Simulation summary

RhSi (Pnma), bromine interstitial (Br_i), Br on the Si site with the host atom pushed off it, p(HBr) = p(H2) = 1 bar, assuming no compound formation by r2SCAN (remark: not checked against measurements; the lowest interstitial has a host atom off its site, which may take a high barrier to reach; the small cell strains the interstitial, raising its energy) -> log10 of the bromine solubility (atoms per host atom) at 100 °C -88.0, log10 of the bromine solubility (atoms per host atom) at 400 °C -51.0, log10 of the bromine solubility (atoms per host atom) at 800 °C -33.7
Ta (Im-3m), one bromine atom captured by a single vacancy, equilibrium vacancies, 1 bar HBr + 1 bar H2, compound formation excluded by RPBE on rescaled r2SCAN geometries (remark: not checked against measurements) -> log10 of the bromine solubility (atoms per host atom) at 100 °C -42.4, log10 of the bromine solubility (atoms per host atom) at 400 °C -25.0, log10 of the bromine solubility (atoms per host atom) at 800 °C -16.8
SiTi (Pnma), bromine interstitial (Br_i), Br on the Si site with the host atom pushed off it, p(HBr) = p(H2) = 1 bar, assuming no compound formation by r2SCAN+rVV10 on rescaled r2SCAN geometries (remark: not checked against measurements; the lowest interstitial has a host atom off its site, which may take a high barrier to reach; in the undisturbed crystal it would dissolve less, bind to vacancies more strongly and perhaps move faster; the small cell strains the interstitial, raising its energy) -> log10 of the bromine solubility (atoms per host atom) at 100 °C -99.3, log10 of the bromine solubility (atoms per host atom) at 400 °C -57.4, log10 of the bromine solubility (atoms per host atom) at 800 °C -37.8
Pt (Fm-3m), Br trapped at a vacancy, vacancies in equilibrium, under 1 bar each of HBr and H2, if no compound forms by PBEsol on rescaled r2SCAN geometries (remark: not checked against measurements; run without spin, though r2SCAN would give the crystal moments) -> log10 of the bromine solubility (atoms per host atom) at 100 °C -45.6, log10 of the bromine solubility (atoms per host atom) at 400 °C -26.9, log10 of the bromine solubility (atoms per host atom) at 800 °C -18.1